Computed values

Compound	Space group	Case	Theory	Remark	ΔHf [eV/atom]	observed
orthorhombic CsBC7	Amm2	-	PBEsol	-	-0.13	-
orthorhombic BaSrTiMnO6	Pmmm	-	PBEsol	-	-2.79	-
monoclinic SnGeSeTe	Pm	sheet, 1L	rev-vdW-DF2	-	-0.17	-
HfPtSi	Pnma	-	PBEsol	-	-1.18	-
tetragonal CdSiBi2	I-42d	-	r2SCAN+SOC	doubtful: it includes the strain energy of another functional's geometry	0.23	-
Li2TaNbO6	R-3	-	RPBE	doubtful: it includes the strain energy of another functional's geometry	-2.43	-
cubic La2O3	Ia-3	-	SevenNet-0 (machine-learned potential)	-	-3.51	La2O3 (P-3m1): formation enthalpy = -1797 kJ/mol
orthorhombic zinc silicon nitride	-	-	PET-OMat-S (machine-learned potential)	-	-0.84	-